Computed values

According to PW91, the (111) surface of Au3Cd (Pm-3m) (9.7 Å film) has a work function Φ of 4.9 eV.
According to optB88-vdW, hcp elemental ruthenium (10-10) (11.6 Å slab) has a work function Φ of 5.2 eV. Experiment gives it a work function of 4.6 eV (single crystal, (10-10) face, recommended from several methods).
According to WC, the (110) surface of CoPd2Ni (Pmm2) (4.3 Å film) has a work function Φ of 5.0 eV.
At the LDA level, the (100) surface of Hf2Al3 (Fdd2) (7.1 Å film) shows a work function Φ of 3.9 eV.
According to r2SCAN+D3(BJ)-ATM, Nb2AsP (010) (Imm2) (5.1 Å slab) has a work function Φ of 4.4 eV.
According to PBEsol, Ni3Co (0001) (P63/mmc) (6.0 Å slab) has a work function Φ of 5.2 eV.
At the SCAN level, a 2D sheet of HfSeTe (P3m1) (layer count 3) (remark: doubtful) shows a work function Φ of 4.9 eV.
According to PBE+rVV10L, a (001) thin film of wolfram (W) (film thickness ~8 Å) has a work function Φ of 4.4 eV.
At the optB86b-vdW level, Al3TaTi2 (110) (Pmmm) (6.9 Å slab) shows a work function Φ of 4.6 eV.
According to PBE, Mo2WTa2 (010) (Fmmm) (6.8 Å slab) has a work function Φ of 4.9 eV.
At the PBE level, the (001) surface plane of indium metal (In) (I4/mmm) (9.1 Å slab) shows a work function Φ of 3.9 eV. Experimentally, In (I4/mmm) has a work function of 4.1 eV (approximate).
According to PBEsol, NiPdCo (110) (I4mm) (5.5 Å slab) has a work function Φ of 4.9 eV.
At the PBEsol level, a 2D sheet of Mn2SbPSe6 (R3) (layer count 2) (remark: doubtful) shows a work function Φ of 4.6 eV.
At the rev-vdW-DF2 level, a 2D sheet of NbSeTe (P63mc) (layer count 2) (remark: doubtful) shows a work function Φ of 5.4 eV.
At the PBE level, the (100) surface plane of cobalt monoboride (CoB) (Pnma) (7.6 Å slab) shows a work function Φ of 4.4 eV.
According to LDA, a 2D sheet of WPBr (R3m) (layer count 3) (remark: doubtful) has a work function Φ of 5.8 eV.